At the r2SCAN on r2SCAN+rVV10 geometries level, the adsorbed product of the step O-H* + ZrCp(NMe2)3 → O-Zr(C5H5)(NMe2)2* + HNMe2 on ZrO2(-111) (monoclinic, hydroxylated, bridging OH at 4.5 nm⁻²) (coverage = 0.75/nm2) (remark: the product may have lower forms) shows a shift of the vacuum level by the adsorbate (relative to the adsorbate-free surface) of -0.19 eV.
At the r²SCAN level, an O vacancy with 2 N in place of 2 O beside it near the interface of amorphous SiO2 on amorphous InGaZnO4 (1.2 Å deep in a-InGaZnO4, measured from interface 2) (remark: one site in one model; one charge is only metastable; the same calculation in HSE06 missed its lab check) shows a transition level above valence band of amorphous InGaZnO4 (0/-1) of 2.55 eV.
According to r2SCAN+rVV10, the added Ga atom (originally bonded to 6 F) carrying 1 acac (the surface has 1 F fewer) on GaF3(01-12) plus one GaF3 unit (surface area of 2.01 nm² per cell) has a Bader charge of the Ga atom of 2.16 e, a total Bader charge of the ligands of -0.52 e, an outward displacement of the Ga atom of -0.09 Å, a length of the Ga atom's shortest bond to the surface of 1.90 Å and a number of the Ga atom's remaining bonds to the surface of 4.
According to PBEsol, an individual Ir adatom on a one-atom-thick Ru overlayer lattice-matched to its Ir(111) substrate (remark: not checked against measurements; the added element's arrangement is assumed) has a hopping diffusion barrier in the easiest direction of 0.582 eV.
According to r²SCAN, a Zn atom (bonded to 4 O at 1.91 to 2.00 Å) in a-InGaZnO4 (cooling rate 270 K/ps) (defect-free, melt-quenched sample 6) (remark: such values missed their lab check; a learned potential made the glass) has a quadrupole coupling C_Q of ⁶⁷Zn of -21.6 MHz and a field-gradient asymmetry η of 0.54.
According to ωB97M-V/SMD//B3LYP-D4 with 12 explicit outer waters, [VOF2(OH)(H2O)]− in water (trigonal bipyramidal, doublet) has a total intrinsic atomic orbital charge on the outer waters of -0.20 e.
According to r²SCAN, H at an interstitial site in a-Ga2O3 (-1 charge state, OH with O bonded to Ga×2 (1.85/1.94 Å), d(H···O) = 2.38 Å to the next O) (remark: a learned potential made the glass; this method's wavenumbers just missed their lab check) has a harmonic O-H stretch wavenumber of 3693 cm-1, a O-H bond length of 0.969 Å and a Bader charge of H of 0.61 e.
At the scalar-relativistic LDA level, an isolated pair of neutral Ti and Hf atoms (lowest electronic state found, head-on collision, by centre-of-mass energy) (remark: not checked against measurements) shows a distance of closest approach (at 300 eV) of 0.831 Å, a distance of closest approach (at 1000 eV) of 0.613 Å and a distance of closest approach (at 3000 eV) of 0.4401 Å.
According to HSE06, an nitrogen vacancy in an O-excess (4.8 nm⁻²) stack of amorphous Al2O3 between TaN(001) electrodes (interface 1, first electrode layer from the oxide, 5 tantalum neighbours, N = 8.0×10¹³ cm⁻²) (remark: one site in one model; includes a wider rearrangement of the stack; only its sign was checked against measurements) has a shift of the electron barrier (positive if the effective work function rises) of 0.16 eV.
At the r²SCAN level, an O vacancy with added H near the interface of SiO2 on Si(001) (model 2) (0.8 Å into the Si from interface 1) (remark: one site in one model; the passivant doesn't stay bonded at the defect; includes a wider rearrangement of the stack; not checked against measurements) shows a binding energy (positive if bound) relative to interstitial H 7.0 Å into the Si (Fermi level at mid-gap of Si) of 0.92 eV and a binding energy (positive if bound) relative to interstitial H 7.0 Å into the Si (Fermi level at the CBM of Si) of 0.98 eV.
At the RPBE//r2SCAN+rVV10 level, the reaction HCl(g) → HCl(surface, split or whole) on pristine InP(110) after adsorption of 8.2 HCl/nm² (surface area of 1.47 nm² per cell) (remark: r2SCAN+rVV10 missed its lab check on metals; a rebuilt layer, which a real surface needn't reach) shows a mean reaction energy (from zero up to this coverage) of -0.63 eV and a mean reaction energy (from 6.1 per nm² up to this coverage) of -0.10 eV.
At the transition-state theory on rev-vdW-DF2//r2SCAN+rVV10 level, tris(dimethylamino)(methyl)silane adsorbed on pristine W(110) (cell footprint 1.13 nm², gas pressure set to 10 Pa) (remark: this method missed its lab check on desorption) shows a log10 of the equilibrium fractional coverage by the intact molecule, ignoring reactions (250 °C) of -2.9.
At the HSE06 on r2SCAN geometries level, an O atom (bonded to 1 In and 2 Ga; 2.88 Å from the defect) at an O vacancy (charge +2; the missing O was bonded to 1 In, 1 Ga and 1 Zn; nearest metals Zn at 1.7 Å, Ga at 2.0 Å, In at 2.3 Å, Ga at 2.6 Å and Ga at 2.8 Å) in amorphous In-Ga-Zn oxide (In:Ga:Zn = 1:3:2) (remark: such values missed their lab check; a learned potential made the glass) shows a quadrupole coupling C_Q of ¹⁷O of 4.52 MHz.
At the HSE06-D3(BJ)//r2SCAN+rVV10 level, the etch reaction BaF2(s) + HI(g) → BaFI(g) + HF(g) of crystalline BaF2 [Fm-3m] (remark: only r2SCAN+rVV10 has a lab check's verdict) shows an overall reaction energy per atom removed of 3.48 eV.
At the RPBE//r2SCAN+rVV10 level, the reaction Al(HCOO)2* + F* + HCOOH(g) → Al(HCOO)3* + HF(g) at a top Al atom (originally bonded to 3 F and 3 O) on fluorinated α-Al2O3(0001), with 10.2 F per nm² (in a rebuilt form of the surface, 1.37 nm² cell) (remark: not checked against measurements; the starting site has a lower form; the surface has many rebuilt forms, and lower ones may exist) shows a reaction energy of the ligand's uptake of 1.16 eV.
At the r2SCAN+rVV10//rev-vdW-DF2 level, CH3CCCCH3* dissociation to CH3CCCCH2* + H* on the CoSi2(110) surface exposing both Co and Si (remark: not checked against measurements) shows a reaction energy (each species adsorbed separately) of -0.12 eV.
At the transition-state theory on rev-vdW-DF2//r2SCAN+rVV10 level, methoxo(methyl)bis(methylcyclopentadienyl)hafnium adsorbed on a full inhibitor layer of butanethiol (bound by BuSH → C4H9S* + ½ H2; 6.1 per nm²), less one molecule per cell, on pristine Cu(111) (cell footprint 1.48 nm², gas pressure set to 10 Pa) (remark: not checked against measurements; with estimated vibrations) shows a log10 of the equilibrium fractional coverage by the intact molecule, ignoring reactions (250 °C) of -10.1.
According to transition-state theory on r2SCAN+rVV10, the reaction Mo(NtBu)2(NMe2)2 → Mo(NtBu)2(NMe2)* + NMe2* (Mo(NtBu)2(NMe2)2 = bis(tert-butylimido)bis(dimethylamido)molybdenum) at a full inhibitor layer of pyridine (bound by pyridine → C5H4N* + ½ H2; 4.6 per nm²) on pristine Mo(110) (cell footprint 1.54 nm², gas pressure set to 10 Pa) (remark: not checked against measurements; from a constrained structure, not a true saddle; the final products' energy is unknown; with estimated vibrations) has a log10 of the net rate per site in s⁻¹, ignoring competing reactions (150 °C) of -51.5, a log10 of the net rate per site in s⁻¹, ignoring competing reactions (250 °C) of -43.1 and a log10 of the net rate per site in s⁻¹, ignoring competing reactions (350 °C) of -37.3.
At the r²SCAN level, a Ca dopant on a Sn site in rutile SnO2 [No. 136] (in the q = -2 charge state) shows a distance from Ca to O (the 2 nearest O) of 2.20 Å, a stretching force constant between Ca and O (the 2 nearest O) of 6.0 eV/Å², a distance from Ca to O (the 3rd to 6th nearest O) of 2.25 Å and a stretching force constant between Ca and O (the 3rd to 6th nearest O) of 4.6 eV/Å².
At the r2SCAN+rVV10 level, the reaction In* + B(CH3)3(g) → [1 B in In's place]* + In(CH3)3(g) at a top In atom (originally bonded to 5 O) on bare bixbyite In2O3(111) (1.78 nm² cell) (remark: not checked against measurements) shows a reaction energy of the conversion of 1.91 eV.
According to r²SCAN, C on O's site in monoclinic HfO2 [P21/c] (charge +4, at a 3-fold site of O, C1 symmetry, local vibrational mode: the highest of 3, mainly a stretch of O-C) (remark: its lab check passed, but had no case like this) has an isotope shift of the harmonic wavenumber (¹³C in place of ¹²C at the defect's C) of -31.1 cm-1 and an isotope shift of the harmonic wavenumber (¹⁸O in place of ¹⁶O at an O 1.30 Å from the defect's C) of -23.6 cm-1.
At the transition-state theory on HSE06-D3(BJ)//r2SCAN+rVV10 level, the reaction Cl* + H* → HCl(g) (recombinative desorption) at the two atoms of one dimer (Si-Cl and Si-H) on Si(001)-(2×1) with H on the surrounding sites and one subsurface As atom right under the reaction site (A = 2.36 nm² per surface cell) (remark: r2SCAN+rVV10 missed its lab check on barriers; its electronic state is in doubt) shows a log10 of the rate constant of crossing the barrier in s⁻¹ (400 °C) of -1.5, a log10 of the rate constant of crossing the barrier in s⁻¹ (600 °C) of 2.0, a log10 of the rate constant of crossing the barrier in s⁻¹ (800 °C) of 4.2 and a log10 of the rate constant of crossing the barrier in s⁻¹ (1000 °C) of 5.8.
At the PBEsol level, Mg-segregated Cu(111)/Ti(0001) coincidence interface (solute coverage 1 atom per 0.66 nm², 4:3 coincidence cell, 30° rotation, Ti strained -0.6% and -0.6%) (remark: the same calculation in r2SCAN missed its lab check; an idealized interface, with no sites tried inside the Ti; the conductor would break within itself first) shows a Rice-Wang change in the work of separation per solute atom (negative if embrittling) (solute on the Ti fracture surface) of -0.41 eV.
At the PBE0-D3(BJ)//ωB97X-D3(BJ) level, the gas-phase dissociative electron attachment e⁻ + CoCp(C2H4)2 → Co(C2H4)2⁻ + Cp (remark: not checked against measurements; the double hybrid and the other functionals disagree) shows a thermochemical threshold energy at 0 K of 2.27 eV.
According to r2SCAN on r2SCAN+rVV10 geometries, F impurity replacing O at the 180° DW on (010) in the polar o-phase (Pca2_1) of HfO2 (tetragonal order parameter of equal sign on both sides, polar layers in registry, charge q = +1, defect at (0.25, 0.75, 0.25) referred to the nonpolar parent cell, O site (CN 3), 53 Å² of wall per defect, wall moves by O shifting within its tetrahedral cation cage) (remark: not checked against measurements; uncorrected for its images' field, which can attract the wall) has a barrier for the wall to step through the defect (easier direction) of 0.314 eV, a barrier for the wall to step through the defect (harder direction) of 0.315 eV, a highest overall climb for the wall to pass the defect (easier direction) of 0.319 eV and a highest overall climb for the wall to pass the defect (harder direction) of 0.322 eV.
At the r2SCAN+rVV10 level, the reaction [C2H3O2]* + Ti(NMe2)4 → NMe2* + [C2H3O2]Ti(NMe2)3* (Ti(NMe2)4 = tetrakis(dimethylamido)titanium) at a full inhibitor layer of acetic acid (bound by AcOH → C2H3O2* + ½ H2; 7.6 per nm²), less one molecule per cell, on pristine Ru(0001) (A = 1.57 nm² per cell) shows a Bader charge of the reacting Ru atom at the transition state of 0.07 e, a Bader charge of the reacting O atom at the transition state of -1.27 e, a Bader charge of the reacting Ti atom at the transition state of 2.09 e and a Bader charge of the reacting N atom at the transition state of -1.11 e.
At the PBEsol ΔSCF on r2SCAN+rVV10 geometries level, an O atom (bonded to O, and to Al and Ni of the surface; one of 2 alike) of intact adsorbed O3 on bare NiAl(110) (coverage 1.08 per nm²) (remark: its lab check passed, but had no case like this; at best metastable, as a reacted form is lower) shows a core-level O 1s binding energy (from the Fermi level, calibrated to one measured line) of 531.61 eV.
At the r2SCAN+rVV10 level, an inhibitor layer of ethanol (bound by EtOH → C2H5O* + ½ H2) on pristine TiN(100) (inhibitor coverage 0.6 nm⁻² (molecules), 1.78 nm² cell) shows a mean length of the O-Ti bonds to the surface of 1.84 Å, a mean Bader charge of a molecule's largest adsorbed fragment of -0.61 e and a change in the cell's dipole moment from the uninhibited surface (positive if its positive end points outward) of -0.04 e Å.
According to RPBE-D3//r2SCAN+rVV10, TiCl4 adsorbed on a free monolayer of WSe2 (coverage 0.66 per nm², intact) (remark: not checked against measurements) has an adsorption energy (negative if bound) of -0.52 eV.
At the r2SCAN+rVV10//rev-vdW-DF2 level, CH3OH* → CH3* + OH* on Si-terminated NiSi2(111) (remark: the same calculation in rev-vdW-DF2 missed its lab check) shows an activation barrier from the adsorbed reactant of 0.83 eV and an energy of the transition state relative to the gas-phase reactant of 0.24 eV.
At the r2SCAN on r2SCAN+rVV10 geometries level, a surface C atom (bonded to 3 H, and to N of the adsorbate; 2.3 Å above the adsorbate-free surface's top heavy atom) beside reacted Sn(NMe2)4 (split into C7H21N3Sn (with CH3 from the slab, with no bond to the surface) and C2H6N (on Si)) on CH3-terminated α-cristobalite SiO2(101) (4.9 Si-CH3/nm²) (coverage = 0.61/nm2) (remark: other products may be lower) shows a Bader charge of C (ground state) of 0.34 e and a Bader charge of C (with the core hole, counting its charge) of -0.79 e.
At the rev-vdW-DF2 level, the reaction Al(C2H5)2(EtCp)* → Al(C2H5)(EtCp)* + C2H5* on Al/Ir-terminated IrAl(110) (remark: this method missed its lab check) shows an activation barrier from the adsorbed reactant of 0.52 eV and an energy of the transition state relative to the gas-phase reactant of -2.83 eV.